First-principles data

Q: What does r2SCAN meta-GGA give for the neutral point defect Vac(Ca) in CaAu in #63 (Au-rich limit, 24-atom supercell)?
A: The energy of formation is 0.61 eV.

Q: What does vdW-DF3-opt2 give for the neutral point defect Va(Rh) (next to 2 Pt, 6 Rh and 4 V) in VRh2Pt in #40 (32-atom simulation cell, with respect to the elemental phases) (remark: doubtful: it includes the strain energy of another functional's geometry)?
A: The energy of formation is 2.26 eV.

Q: What does DFT-LDA give for a neutral Ca vacancy (5-fold site) in Ca5P3H in P63/mcm (36-atom cell, from the pure elements) (remark: doubtful: it includes the strain energy of another functional's geometry)?
A: The energy of formation is 3.96 eV.

Task: estimate the r2SCAN meta-GGA result for the neutral point defect Vac(Sb) (site 5 of 7) in In3Ga2Al2Sb7 in #8 (42-atom simulation cell, with respect to the elemental phases) (remark: doubtful).
Answer: energy of formation 2.50 eV

Q: What does HSE06 hybrid DFT give for the neutral point defect Vac(N) (next to 2 Mo and 4 Zr) in Zr3MoC2N2 in #1 (32-atom simulation cell, with respect to the elemental phases) (remark: doubtful: it includes the strain energy of another functional's geometry)?
A: The energy of formation is 1.63 eV.

Task: estimate the r2SCAN-L result for the neutral point defect Vac(C) (site 3 of 4) in ordered Ta0.875Nb0.125C in #10 (32-atom simulation cell, with respect to the elemental phases) (remark: doubtful: it includes the strain energy of another functional's geometry).
Answer: energy of formation 0.73 eV

Q: What does r2SCAN+SOC give for the neutral point defect La(i) in LaRu2GeP in #107 (25-atom simulation cell, with respect to the elemental phases)?
A: The energy of formation is 6.32 eV.

Task: estimate the SevenNet-l3i5 (machine-learned potential) result for the neutral point defect As(i) in In6GaAs6Sb in #1 (28-atom simulation cell, with respect to the elemental phases).
Answer: energy of formation 2.17 eV

Q: What does DFT (PBEsol) give for the neutral point defect Vac(Pt) in Ir3Pt in #123 (Ir-rich limit, 48-atom supercell)?
A: The energy of formation is 1.64 eV.

Task: estimate the OFR2 result for the neutral point defect Ta(Hf) (site 2 of 2) in Hf3Ta2NbC6 in #164 (36-atom simulation cell, with respect to the elemental phases) (remark: doubtful: it includes the strain energy of another functional's geometry).
Answer: energy of formation 0.99 eV

Q: What does SG4 give for the neutral point defect Vac(Sn) in SnGe5 in #164 (Ge-rich limit, 36-atom supercell) (remark: doubtful: it includes the strain energy of another functional's geometry)?
A: The energy of formation is 0.27 eV.

Q: What does DFT (PBEsol) give for the neutral point defect Vac(Ga) in Co3Ga3Ge in #166 (28-atom simulation cell, with respect to the elemental phases)?
A: The energy of formation is 1.48 eV.

Task: estimate the r2SCAN+SOC result for the neutral point defect Vac(W) in WRh6Sn in #123 (32-atom simulation cell, with respect to the elemental phases).
Answer: energy of formation 3.74 eV

Task: estimate the r2SCAN+rVV10 result for the neutral point defect La(Ni) in La4NiGa3 in #25 (32-atom simulation cell, with respect to the elemental phases) (remark: doubtful: it includes the strain energy of another functional's geometry).
Answer: energy of formation 1.13 eV

Task: estimate the DFT-LDA result for the neutral point defect Vac(Ge) in Sn2GeSi9 in #25 (48-atom simulation cell, with respect to the elemental phases) (remark: doubtful: it includes the strain energy of another functional's geometry).
Answer: energy of formation 1.57 eV

Q: What does r2SCAN+D3(BJ) give for a neutral Mg-on-La antisite in MgLaSn6 in P4/mmm (32-atom cell, from the pure elements) (remark: doubtful: it includes the strain energy of another functional's geometry)?
A: The energy of formation is 3.25 eV.